First-principles data

## rhombohedral SnSb2Te4 (#166), rhenium at the tin position, site fraction 1/4
r²SCAN results
computed occupied-unoccupied gap: 0.000 eV

## wurtzite MgSe (P6_3mc), point defect Sb_Mg, 1 in 24
AM05 results
computed occupied-unoccupied gap: 0.443 eV